* L10 VIr in P4/mmm: HSEsol minimum optical phonon frequency ω_min at the Γ point (imaginary modes negative) 185.9 cm-1
* tetragonal NaTlS in P4/nmm: rev-vdW-DF2 minimum optical phonon frequency ω_min at the Γ point (imaginary modes negative) 43.15 cm-1
* cubic GaTaO₄ in F4̄3m: r2SCAN minimum optical phonon frequency ω_min at the Γ point (imaginary modes negative) 18.62 cm-1, average electronic part of the relative permittivity 2.248, direction-averaged n(0) 1.499, ne − no 0.000
* orthorhombic VRh in Cmmm, +1.5% biaxial strain parallel to (100): r2SCAN minimum optical phonon frequency ω_min at the Γ point (imaginary modes negative) 137.1 cm-1